Simulation summary

r2SCAN run on In4Al3P6As (Cm), on the lattice of In4Al3P6Sb finished: mean NN distance = 2.452 Å, ⟨d⟩ from the As site to its 4 NNs = 2.568 Å
OFR2 run on Cs2RbKH4 (No. 65) finished: mean atomic volume = 28 Å³ per atom
SCAN+rVV10 run on HfTiO (No. 156) finished: density of states within about 0.2 eV of the Fermi energy = 0.270 states/eV per atom, mean magnitude of the group velocity on the Fermi surface = 5.387 10⁵ m/s
HSE06 run on Al3Ga2NPAs3 (No. 8) finished: formation energy per atom = -0.5 eV/atom